Calculated properties

According to optB88-vdW//r2SCAN+rVV10, tetrakis(ethylmethylamido)hafnium adsorbed on H-passivated Si(100)-2×1 with each dimer atom bonded to one H (in-plane cell area 1.18 nm²) (remark: not checked against measurements) has a molecular adsorption energy (negative if bound) of -1.07 eV.
According to r2SCAN on r2SCAN+rVV10 geometries, intact adsorbed Ru(EtCp)2 on bare α-Al2O3(0001) (coverage 0.73 per nm²) has a ΔVL on adsorption with respect to the adsorbate-free substrate of -1.10 eV.
According to r2SCAN-D4//ωB97X-D3(BJ), the gas-phase dissociation iPrNH2 → (CH3)2CNH2 + H (parent molecule: isopropylamine) (remark: not checked against measurements) has a dissociation energy at 0 K of 3.56 eV.
According to r2SCAN+rVV10, the etch step (*O)2SnF2 + HF(g) + H2O(g) → (*O)SnF3···*OH + H2O(g) (HF adding across the Sn-O back bond, with H2O as the proton's relay; once the site has reacted with 1 HF; Sn in place of the reacting Si atom; the site also has a dative bond to *OH) on hydroxylated α-cristobalite SiO2(101) (4.9 OH/nm², single silanols) (A_cell = 1.63 nm²) (remark: the saddle covers only a later part of the step; charges from the smooth valence density) has a Bader charge on the reacting Sn in the TS of 2.70 e and a Bader charge on the reacting F in the TS of -0.73 e.
At the LAK on r2SCAN geometries level, an O atom (bonded to 1 In and 2 Ga; 3.62 Å from the defect) at interstitial H (charge +1; as a hydroxyl; nearest metals Zn at 2.3 Å, Ga at 2.4 Å, Zn at 2.8 Å, Zn at 2.9 Å and Zn at 3.1 Å) in amorphous InGaZnO4 of low density (5.53 g/cm³) (remark: such values missed their lab check; a learned potential made the glass) shows a ¹⁷O quadrupole coupling C_Q (eQV_zz/h) of 4.38 MHz.
At the ωB97M-V/SMD//B3LYP-D4 level, F⁻ attack on a Si(GeH3)2(OH)-GeH3 cluster representing SiGe with Si–Ge bond rupture in aqueous medium (3 additional explicit water molecules, 1 M etchant, associative mechanism) (remark: this method missed its lab check) shows a relative Gibbs energy of the pre-reactive complex (25 °C, separated reactants as zero) of 20.7 kJ mol⁻¹, a ΔG_TS1 relative to the sum of the isolated reactants (Si–F bond making, T = 25 °C) of 43.9 kJ mol⁻¹, a free energy of intermediate 1 (adduct) at 25 °C with respect to the separated reactants of 31.1 kJ mol⁻¹, a G_rel of intermediate 2 after bond scission and attachment of a new group to the center (25 °C, reference: separated reactants) of 38.8 kJ mol⁻¹, a Gibbs energy ΔG of transition state 3 (hydrogen transfer step) with respect to infinitely separated reactants at 25 °C of 41.8 kJ mol⁻¹ and a G(product complex) − G(separated reactants) at 25 °C of -41.1 kJ mol⁻¹.
According to PBEsol at r2SCAN's lattice, C on O's site next to Sr on Hf's site in monoclinic HfO2 (P21/c) (charge +4, at a 3-fold site of O, C1 symmetry, local vibrational mode: the 2nd highest of 4) (remark: its lab check passed, but had no case like this) has a harmonic frequency ω of 1404 1/cm.
According to DD-PBE0 + transition-state theory with r2SCAN prefactors, an O vacancy holding one H in amorphous In-Zn oxide (In:Zn = 1:3) (mean of the values at the individual sites) (remark: a learned potential made the glass; not checked against measurements; in r2SCAN it would probably ionise first at some sites) has a lg(k/s⁻¹) at 100 °C of the lowest-barrier reaction turning metal-bound H into hydroxyl, q = +1 of -2.4, a lg(k/s⁻¹) at 250 °C of the lowest-barrier reaction turning metal-bound H into hydroxyl, q = +1 of 2.0 and a lg(k/s⁻¹) at 400 °C of the lowest-barrier reaction turning metal-bound H into hydroxyl, q = +1 of 4.5.
According to rev-vdW-DF2, the CH3C(CH)O/Co(0001) adsorption system has a closest C(ads)–Co(surf) contact of 1.94 angstrom, a closest O(ads)–Co(surf) contact of 1.98 angstrom, a longest carbon-hydrogen bond length in the adsorbate of 1.11 angstrom, a length of the longest C-C bond within the adsorbed species of 1.50 angstrom and a C–O bond length in the adsorbate of 1.36 angstrom.
According to r2SCAN+rVV10, a free-standing (201) slab of antipolar orthorhombic (Pbca) ZrO2 with 7 cation layers (orientation given in the axes of a 10.1 × 5.3 × 5.1 Å cell, both faces clean) (remark: not checked against measurements) has a mean cation Bader charge Q_B in cation layer 1 from the surface, averaged over the upper and lower faces of 2.60 e, a mean cation Bader charge Q_B in cation layer 2 from the surface, averaged over the upper and lower faces of 2.66 e, a mean cation Bader charge Q_B in cation layer 3 from the surface, averaged over the upper and lower faces of 2.67 e and a mean cation Bader charge Q_B in cation layer 4 from the surface, averaged over the upper and lower faces of 2.68 e.
At the DFT-PBEsol level, the band of the scissor of NH2 bonded to N and Ru (one mode per cell) at the reacting site after the step N2H4 → NHNH2* + H* (N2H4 dissociates at a bond to H) on bare Ru(0001) (1.0 nm² cell) (remark: not checked against measurements; the product may have lower forms) shows an IR intensity per cell with the field normal to the surface of 21 km/mol.
At the detailed balance with unit sticking on rev-vdW-DF2 level, CO adsorbed on N-terminated ε-TaN(10-11) (remark: this method missed its lab check on binding energies) shows a log10 k_des (s⁻¹) at 200 °C of -3.5, a log10 k_des (s⁻¹) at 300 °C of 0.1 and a log10 k_des (s⁻¹) at 400 °C of 2.5.
At the DFT-r2SCAN level, interstitial Ta in 4H-SiC (P63mc) (net spin 0 μB at charge +3 and 1 μB at charge +2) shows an offset ΔQ of the potential energy curve minima for charge states +3 and +2 of 1.85 amu^½ Å and a ΔR_max between charge states +3 and +2 of 0.12 angstrom.
At the HSE06 on r2SCAN+rVV10 geometries level, tetragonal (P42/nmc) ZrO2 with Nb on 12.5% of the cation sites and compensating vacancies on 3.12% of the cation sites (stress-free, one quasi-random Zr27Nb4O64 cell) (remark: the same calculation in r2SCAN+rVV10 missed its lab check) shows a ΔE relative to the polar Pca2_1 phase of 14.5 meV per formula unit.
At the DFT-PBEsol level, polar orthorhombic (Pca21) ZrO2 with Si on 6.25% of the cation sites ((001) film at -2% biaxial strain, one quasi-random Zr30Si2O64 cell, single domain, axis 1 the long one and 3 along the polarization as counted from fluorite) (remark: not checked against measurements; functionals disagree widely) shows a piezoelectric stress constant e33 of -1.54 C/m2.
According to rev-vdW-DF2, an adlayer of TiCp on Al-terminated γ-TiAl(110) (1.83 nm² cell) (remark: the program warned about an electronic state) has a work function at an adsorbate density of 4.4 nm⁻² of 3.64 eV and an average QTAIM (Bader) charge per adsorbate at 4.4 nm⁻² of 0.30 e.
At the r2SCAN ΔSCF level, Ge(La) in A-La2O3 (charge +1, atom: O with 1 Ge at 1.78 Å and 3 La at 2.59 to 2.80 Å, 1.8 Å from the defect) (remark: such values missed their lab check) shows an O 1s binding energy shift with respect to the corresponding site in the pristine bulk of 1.30 eV, an O 1s binding energy minus its site-averaged value in the defect-free lattice of 1.43 eV, an initial-state O 1s binding-energy shift with respect to the corresponding site in the pristine crystal of 1.06 eV and a screening contribution to the O 1s binding-energy shift with respect to the corresponding site in the pristine crystal of 0.24 eV.
At the r2SCAN+rVV10//rev-vdW-DF2 level, Al(CH3)ClI adspecies on the Al termination of Al3Ti(110) (remark: the same calculation in rev-vdW-DF2 missed its lab check; some starts fell apart, so it may be short-lived) shows an adsorption energy (negative values indicate binding) of -1.99 eV and a formation energy relative to Al(s), CH4(g), HCl(g), HI(g) and H2(g) of -3.42 eV.
At the PBE0-D3(BJ)/SMD//B3LYP-D4 level, the reaction of SiH(SiH3)2-SiH3 with H2O2/HF in water (Si-Si bond oxidation, silicon cluster model) (stepwise oxidation mechanism, with 3 additional explicit waters, etchant as a preformed complex at 1 M) (remark: this method missed its lab check; the change with temperature is unreliable) shows a common logarithm of the transition-state theory (TST) rate per bond per second with 1 molar pre-associated etchant at 80 °C of -5.3.
According to B2GP-PLYP-D3(BJ)//ωB97X-D3(BJ), gaseous CMe2 (name: dimethylcarbon) (remark: a ground state's spin is unsure) has an adiabatic electron affinity of 0.31 eV.
At the CCSD(T)//PBE0-D3(BJ) level, the gas-phase reaction Ru(allyl)2(CO)2 → Ru(allyl)2(CO) + CO shows a bond dissociation enthalpy (BDE) at 298 K of 154.4 kJ mol⁻¹.
At the r2SCAN-D4//ωB97X-D3(BJ) level, the gas-phase dissociative ionization e⁻ + Ru(NMe2)2 → Ru(NMe2)⁺ + NMe2 + 2 e⁻ (remark: not checked against measurements; a ground state's spin is unsure) shows a 0 K thermochemical limit for the reaction of 9.59 eV.
According to r2SCAN-D4/SMD//B3LYP-D4, the aqueous cleavage of the Ge-S bond of GeH2(OH)-SGeH3 (a cluster model of GeS2) by HF (3 further explicit waters, etchant at 1 mol/L, associative path) (remark: this method missed its lab check; the change with temperature is unreliable) has a log10 of the pseudo-first-order Eyring rate constant per bond in s⁻¹ at 80 °C and 1 mol/L etchant of 2.4.
According to ωB97M-V//ωB97X-D3(BJ), the gas-phase ligand exchange Cu(dmap)2 + Si2H6 → CuH(dmap) + CH3N(CH3)CH2CH(CH3)OSiH2SiH3 (dmap: 1-dimethylamino-2-propoxide) has a transmission coefficient κ (Eckart tunneling, highest TS, 100 °C) of 1, a transmission coefficient κ (Eckart tunneling, highest TS, 200 °C) of 1, a transmission coefficient κ (Eckart tunneling, highest TS, 300 °C) of 1 and a transmission coefficient κ (Eckart tunneling, highest TS, 400 °C) of 1.